Simulation summary

C$_{17}$H$_{13}$ClN$_2$O in P$\bar{1}$, No. 2 was studied in r²SCAN+rVV10, where its mean electron effective mass equals 3.30 electron masses.

Co2 In2 La7 in Cmmm, No. 65 was studied in r2SCAN, where its electrons per atom (filled shells, La 5d) equals 2.2, its band centre from the Fermi level (filled shells, La 5d) equals -1.38 eV, its electrons per atom (filled shells, La 4f) equals 0.2, its band centre from the Fermi level (filled shells, La 4f) equals -1.18 eV, its electrons per atom (filled shells, Co 3d) equals 7.9 and its band centre from the Fermi level (filled shells, Co 3d) equals -1.63 eV.

Within r²SCAN+rVV10, Ca4 Sb3 in I$\bar{4}$3d, No. 220 is found to have a formation energy of -1.18 eV per atom.

Hf1 Pt1 Ru1 Zn1 in F$\bar{4}$3m, No. 216 was studied in r2SCAN, where its permittivity at 633 nm (ε1) equals -1.2 and its permittivity at 633 nm (ε2) equals 15.